{"formula": "Ca1 P4 Ti1 Y2", "sg": "P2/m", "xc": "PBEsol+DMFT", "calculated band gap Eg [eV]": 0.0}
{"formula": "Ag1 Hf1 Si2", "sg": "P4/nmm", "case": "in the HfCuSi2 lattice", "xc": "HISS", "calculated band gap Eg [eV]": 0.0}
{"formula": "Co1 Ni2 Pt1 Si4", "sg": "I4mm", "xc": "HISS", "calculated band gap Eg [eV]": 0.0}
{"formula": "LaRhTl4Si2", "sg": "P4/mmm", "xc": "r²SCAN", "calculated band gap Eg [eV]": 0.0}
{"formula": "C1 Ge3 Si2", "sg": "Cm", "xc": "TM", "calculated band gap Eg [eV]": 0.0}
{"formula": "ZrCoGe2", "sg": "P4/nmm", "xc": "vdW-DF2", "calculated band gap Eg [eV]": 0.0}
{"formula": "Br3 Cl3 Cu2 Fr2", "sg": "R-3m", "xc": "HSE", "calculated band gap Eg [eV]": 0.0}
{"formula": "Bi1 Sb1 Se1 Te2", "sg": "C2", "case": "external pressure of 1 GPa", "xc": "optB88-vdW", "remark": "doubtful: the gap is so narrow that the bands may be crossed or inverted", "calculated band gap Eg [eV]": 0.1}
{"formula": "CuAsN2", "sg": "P1", "xc": "GGA-PBEsol", "calculated band gap Eg [eV]": 0.0}
{"formula": "Cu1 Pd1 Sn6", "sg": "R-3", "xc": "HSE", "calculated band gap Eg [eV]": 0.0}
{"formula": "Mg2SiS4", "sg": "P-3m1", "xc": "HSE", "calculated band gap Eg [eV]": 3.4}
{"formula": "RuP4", "sg": "C2221", "xc": "HSE12", "calculated band gap Eg [eV]": 1.8, "experiment": "RuP4 (r, CdP4 type, P21/c): band gap 0.38 eV (powder, 300 to 500 K, thermal gap, twice the resistivity activation energy, resistivity vs temperature)"}